Calculated properties

1. 3C-SiC (space group F-43m, #216), Sr(C) center, q = +4, n_def = 1 × 10²⁰ cm⁻³, no scattering by free carriers: r2SCAN + T-matrix and Boltzmann transport (remark: this method missed its lab check on dopants that give free carriers; the defect's scattering is probably a little low; rough, as an atom is too loosely held to be harmonic) reduction in lattice thermal conductivity at room temperature 68 %, 300 K thermal resistivity rise due to defects 4.3 m K/kW